Computed values

crystal	case	method	remark	core-level Zr 3d5/2 binding-energy shift (relative to the substrate's own line) [eV]
monoclinic ZrO₂(-111) hydroxylated to 4.5 bridged OH groups/nm²	surface Zr atom (bonded to 6 O, and to O of the adsorbate; 1.5 Å below the adsorbate-free surface's top heavy atom) beside the adsorbed product of the step (O)2Zr(C5H5)(NMe2)* + H2O → (O)2Zr(C5H5)(OH)* + HNMe2 (earlier: ZrCp(NMe2)3 binds at O-H and loses NMe2 as HNMe2, then the grafted group loses NMe2 as HNMe2 to another O-H), coverage 0.75 per nm²	PBEsol ΔSCF on r2SCAN+rVV10 geometries	its lab check passed, but had no case like this; the product may have lower forms; less sure for a transition metal in a compound	0.04